Crystal, Functional, "ETS − EIS, with the adsorbed reactant as initial state [eV]"
CHNH2(a) → CNH2(a) + H(a) on the Ru(10-15) facet, RPBE//rev-vdW-DF2, 0.49